DFT results

## orthorhombic CuTe (001)/monoclinic NbSe3 (10-1)
r²SCAN+rVV10 results
interface separation energy: 0.288 J/m^2
shortest nearest-neighbour distance across the interface: 3.40 Å
contact potential Vc: -0.0886 eV

## tetragonal Sn (100)/MAX-phase V2GaC (10-10)
r²SCAN+rVV10 results
interface separation energy: 1.46 J/m^2
shortest nearest-neighbour distance across the interface: 2.34 Å
contact potential Vc: -0.310 eV

## body-centered cubic W (100)/orthorhombic Y4C5 (010), coincidence cell 2
r²SCAN+rVV10 results
interface separation energy: 4.27 J/m^2
shortest nearest-neighbour distance across the interface: 1.98 Å
contact potential Vc: 1.61 eV

## cubic YIr2 (111)/cubic ZrRu (111)
r²SCAN+rVV10 results
interface separation energy: 3.65 J/m^2
shortest nearest-neighbour distance across the interface: 2.53 Å
contact potential Vc: -0.249 eV

## trigonal V6C5 (0001)/CaCu5-type YCo5 (0001)
r²SCAN+rVV10 results
interface separation energy: 5.48 J/m^2
shortest nearest-neighbour distance across the interface: 1.80 Å
contact potential Vc: 1.04 eV

## SiC (110) (F-43m)/trigonal BaMg2P2 (0001)
r²SCAN+rVV10 results
interface separation energy: 1.38 J/m^2
shortest nearest-neighbour distance across the interface: 2.07 Å
interface dipole: 2.71 eV

## cubic Co2MnSi (111)/fluorite-type PtIn2 (111)
r²SCAN+rVV10 results
interface separation energy: 2.74 J/m^2
shortest nearest-neighbour distance across the interface: 2.49 Å
contact potential Vc: -0.405 eV

## B1 HoS (100)/rhombohedral NiS (11-20)
r²SCAN+rVV10 results
interface separation energy: 2.20 J/m^2
shortest nearest-neighbour distance across the interface: 2.56 Å
contact potential Vc: -3.11 eV

## tetragonal W2B (211)/rhombohedral Ni3Se2 (10-11)
r²SCAN+rVV10 results
interface separation energy: 2.99 J/m^2
shortest nearest-neighbour distance across the interface: 1.92 Å
contact potential Vc: 0.201 eV

## cubic BaF2 (110)/bixbyite Lu2O3 (110)
r²SCAN+rVV10 results
interface separation energy: 1.03 J/m^2
shortest nearest-neighbour distance across the interface: 2.17 Å
interface dipole: -0.900 eV

## face-centered cubic Au (111)/hexagonal TaSi2 (10-11)
r²SCAN+rVV10 results
interface separation energy: 2.78 J/m^2
shortest nearest-neighbour distance across the interface: 2.41 Å
contact potential Vc: 0.578 eV

## P3121 BaZnO2(10-12) on P-4m2 AlInAs2(100) [zincblende (110)], fit 2
r²SCAN+rVV10 results
interface separation energy: 2.09 J/m^2
shortest nearest-neighbour distance across the interface: 1.72 Å
interface dipole: -1.63 eV